1. Hf3Si (P42/n), (201) surface: r2SCAN+rVV10 WF 3.7 eV
2. orthorhombic PrNiSi$_2$ (Cmcm), (131)-oriented surface, NSP calculation: r²SCAN WF 3.7 eV
3. orthorhombic Pr$_3$Cu$_4$Sn$_4$ (Immm), (011)-oriented surface: r²SCAN WF 3.7 eV
4. GdPtZn2 (Cmcm), (010) surface: r²SCAN WF 2.9 eV
5. Y2MgGe2 (P4/mbm), (100) surface: PBEsol WF 3.9 eV
6. tetragonal Hf$_2$Be$_2$Tl (P4/mbm), (211)-oriented surface: r²SCAN WF 4.3 eV
7. YZr4N4 (C2/m), (201) surface: r2SCAN+rVV10 WF 3.0 eV
8. La5N4F (Immm), (010) surface: r²SCAN WF 2.2 eV
9. tetragonal LaNiCuSn$_2$ (P4/nmm), (101)-oriented surface, NSP calculation: r²SCAN WF 3.3 eV
10. orthorhombic Ru$_2$Si (Pnma), (001)-oriented surface: r²SCAN WF 4.6 eV
11. orthorhombic Mg$_2$Au (Pnma), (210)-oriented surface: r²SCAN WF 4.0 eV
12. YRu2O6 (P-31m), (10-11) surface: r²SCAN WF 5.4 eV